Computed values

Calculations on the gas-phase ligand exchange Ir(hfac)(CO)2 + BH3 → IrH(CO)2 + BH2OC(CF3)(CHC(CF3)(O)) (hfac: hexafluoroacetylacetonate) with transition-state theory with Eckart tunneling on PBE0-D3(BJ)//ωB97X-D3(BJ) (remark: not checked against measurements; overstated, as the saddle lies below the reactants) yield a log10 of the rate constant in cm³ molecule⁻¹ s⁻¹ (100 °C, high-pressure limit) of -13.8, a log10 of the rate constant in cm³ molecule⁻¹ s⁻¹ (200 °C, high-pressure limit) of -13.7, a log10 of the rate constant in cm³ molecule⁻¹ s⁻¹ (300 °C, high-pressure limit) of -13.6 and a log10 of the rate constant in cm³ molecule⁻¹ s⁻¹ (400 °C, high-pressure limit) of -13.5. Calculations on MoOF4(g) + CH3CH(CH3)OH(g) → MoO(CH3CH(CH3)O)F3(g) + HF(g) with transition-state theory with Eckart tunneling on ωB97M-V//ωB97X-D3(BJ) (remark: this method missed its lab check on rates) yield a log10 of the rate constant in cm³ molecule⁻¹ s⁻¹ (100 °C, high-pressure limit) of -15.5, a log10 of the rate constant in cm³ molecule⁻¹ s⁻¹ (200 °C, high-pressure limit) of -15.5, a log10 of the rate constant in cm³ molecule⁻¹ s⁻¹ (300 °C, high-pressure limit) of -15.4 and a log10 of the rate constant in cm³ molecule⁻¹ s⁻¹ (400 °C, high-pressure limit) of -15.3. With transition-state theory with Eckart tunneling on PW6B95-D3(BJ)//ωB97X-D3(BJ), we obtain for the gas-phase protolysis NiCp(NO) + CH3OH → Ni(CH3O)(NO) + CpH (remark: the same calculation in ωB97M-V missed its lab check on rates; spin-contaminated) a log10 of the rate constant in cm³ molecule⁻¹ s⁻¹ (100 °C, high-pressure limit) of -29.6, a log10 of the rate constant in cm³ molecule⁻¹ s⁻¹ (200 °C, high-pressure limit) of -26.1, a log10 of the rate constant in cm³ molecule⁻¹ s⁻¹ (300 °C, high-pressure limit) of -23.8 and a log10 of the rate constant in cm³ molecule⁻¹ s⁻¹ (400 °C, high-pressure limit) of -22.2. Calculations on the gas-phase silylation Rh(hfac)(CO)2 + SiHCl3 → Rh(SiCl3)(CO)2 + Hhfac (Hhfac: hexafluoroacetylacetone (enol), hfac: hexafluoroacetylacetonate) with transition-state theory with Eckart tunneling on PW6B95-D3(BJ)//ωB97X-D3(BJ) (remark: not checked against measurements) yield a log10 of the rate constant in cm³ molecule⁻¹ s⁻¹ (100 °C, high-pressure limit) of -28.3, a log10 of the rate constant in cm³ molecule⁻¹ s⁻¹ (200 °C, high-pressure limit) of -25.4, a log10 of the rate constant in cm³ molecule⁻¹ s⁻¹ (300 °C, high-pressure limit) of -23.5 and a log10 of the rate constant in cm³ molecule⁻¹ s⁻¹ (400 °C, high-pressure limit) of -22.2. With transition-state theory with Eckart tunneling on PBE0-D3(BJ)//ωB97X-D3(BJ), we obtain for the gas-phase reaction Mo(CH2CHCH2)Cp(CO)2 + SiH(CH3)3 → MoHCp(CO)2 + Si(CH2CHCH2)(CH3)3 (remark: not checked against measurements) a log10 of the rate constant in cm³ molecule⁻¹ s⁻¹ (100 °C, high-pressure limit) of -39.9, a log10 of the rate constant in cm³ molecule⁻¹ s⁻¹ (200 °C, high-pressure limit) of -34.8, a log10 of the rate constant in cm³ molecule⁻¹ s⁻¹ (300 °C, high-pressure limit) of -31.4 and a log10 of the rate constant in cm³ molecule⁻¹ s⁻¹ (400 °C, high-pressure limit) of -29.0. Calculations on the vapor-phase conversion of Ti(CH3)Cl3 and AlH(CH3)2 into TiHCl3 and Al(CH3)3 by exchange of ligands with transition-state theory with Eckart tunneling on PW6B95-D3(BJ)//ωB97X-D3(BJ) (remark: not checked against measurements; overstated, as the saddle lies below the reactants) yield a log10 of the rate constant in cm³ molecule⁻¹ s⁻¹ (100 °C, high-pressure limit) of -13.9, a log10 of the rate constant in cm³ molecule⁻¹ s⁻¹ (200 °C, high-pressure limit) of -14.2, a log10 of the rate constant in cm³ molecule⁻¹ s⁻¹ (300 °C, high-pressure limit) of -14.4 and a log10 of the rate constant in cm³ molecule⁻¹ s⁻¹ (400 °C, high-pressure limit) of -14.6. Calculations on the gas-phase ligand exchange W((CH3)3CN)2(N(CH3)2)2 + SiH2Cl2 → W((CH3)3CN)2(N(CH3)2)Cl + SiH2ClN(CH3)2 with transition-state theory with Eckart tunneling on PW6B95-D3(BJ)//ωB97X-D3(BJ) (remark: not checked against measurements; overstated, as the saddle lies below the reactants) yield a log10 of the rate constant in cm³ molecule⁻¹ s⁻¹ (100 °C, high-pressure limit) of -17.4, a log10 of the rate constant in cm³ molecule⁻¹ s⁻¹ (200 °C, high-pressure limit) of -17.4, a log10 of the rate constant in cm³ molecule⁻¹ s⁻¹ (300 °C, high-pressure limit) of -17.3 and a log10 of the rate constant in cm³ molecule⁻¹ s⁻¹ (400 °C, high-pressure limit) of -17.2. With transition-state theory with Eckart tunneling on PW6B95-D3(BJ)//ωB97X-D3(BJ), we obtain for the gas-phase oxidative insertion of Ir(Me-amd)(CO) into CH3OH to form IrH(Me-amd)(CH3O)(CO) (Me-amd: N,N'-dimethylacetamidinate) (remark: the same calculation in ωB97M-V missed its lab check on rates; overstated, as the saddle lies below the reactants; may be far slower at low pressure) a log10 of the rate constant in cm³ molecule⁻¹ s⁻¹ (100 °C, high-pressure limit) of -10.3, a log10 of the rate constant in cm³ molecule⁻¹ s⁻¹ (200 °C, high-pressure limit) of -11.2, a log10 of the rate constant in cm³ molecule⁻¹ s⁻¹ (300 °C, high-pressure limit) of -11.9 and a log10 of the rate constant in cm³ molecule⁻¹ s⁻¹ (400 °C, high-pressure limit) of -12.3. Calculations on the gas-phase protolysis Ru(Me-amd)2(CO)2 + (CH3)2NNH2 → Ru(CH3N(CH3)NH)(Me-amd)(CO)2 + HMe-amd (HMe-amd: N,N'-dimethylacetamidine, Me-amd: N,N'-dimethylacetamidinate) with transition-state theory with Eckart tunneling on PBE0-D3(BJ)//ωB97X-D3(BJ) (remark: the same calculation in ωB97M-V missed its lab check on rates; overstated, as the saddle lies below the reactants) yield a log10 of the rate constant in cm³ molecule⁻¹ s⁻¹ (100 °C, high-pressure limit) of -16.4, a log10 of the rate constant in cm³ molecule⁻¹ s⁻¹ (200 °C, high-pressure limit) of -14.8, a log10 of the rate constant in cm³ molecule⁻¹ s⁻¹ (300 °C, high-pressure limit) of -14.3 and a log10 of the rate constant in cm³ molecule⁻¹ s⁻¹ (400 °C, high-pressure limit) of -14.5. Calculations on the gas-phase abstraction Ga(CH3)3 + O → Ga(CH2)(CH3)2 + OH with transition-state theory with Eckart tunneling on ωB97M-V//ωB97X-D3(BJ) (remark: in ωB97M-V at 300 °C it's limited by collisions, so only an upper bound; overstated, as the saddle lies below the reactants; the pair may be trapped as a complex) yield a log10 of the rate constant in cm³ molecule⁻¹ s⁻¹ (100 °C, high-pressure limit) of -9.2, a log10 of the rate constant in cm³ molecule⁻¹ s⁻¹ (200 °C, high-pressure limit) of -9.2, a log10 of the rate constant in cm³ molecule⁻¹ s⁻¹ (300 °C, high-pressure limit) of -9.1 and a log10 of the rate constant in cm³ molecule⁻¹ s⁻¹ (400 °C, high-pressure limit) of -9.1. Calculations on the gas-phase abstraction Co(EtCp)2 + CH3 → Co(cyclo[C(CHCH3)CHCHCHCH])(EtCp) + CH4 with transition-state theory with Eckart tunneling on PBE0-D3(BJ)//ωB97X-D3(BJ) (remark: not checked against measurements) yield a log10 of the rate constant in cm³ molecule⁻¹ s⁻¹ (100 °C, high-pressure limit) of -14.6, a log10 of the rate constant in cm³ molecule⁻¹ s⁻¹ (200 °C, high-pressure limit) of -14.3, a log10 of the rate constant in cm³ molecule⁻¹ s⁻¹ (300 °C, high-pressure limit) of -14.0 and a log10 of the rate constant in cm³ molecule⁻¹ s⁻¹ (400 °C, high-pressure limit) of -13.8. With transition-state theory with Eckart tunneling on PBE0-D3(BJ)//ωB97X-D3(BJ), we obtain for the gas-phase reaction MoCp2 + SiH(OSiH3)3 → MoH(Si(OSiH3)3)Cp2 (second reactant: a molecular model of a hydride; surface modeled: silica) (remark: not checked against measurements; spin-contaminated; needs a change of spin, so may be far slower; another path, which needs no crossing of spins, may set the rate) a log10 of the rate constant in cm³ molecule⁻¹ s⁻¹ (100 °C, singlet path, high-pressure limit) of -17.1, a log10 of the rate constant in cm³ molecule⁻¹ s⁻¹ (200 °C, singlet path, high-pressure limit) of -16.7, a log10 of the rate constant in cm³ molecule⁻¹ s⁻¹ (300 °C, singlet path, high-pressure limit) of -16.5 and a log10 of the rate constant in cm³ molecule⁻¹ s⁻¹ (400 °C, singlet path, high-pressure limit) of -16.3.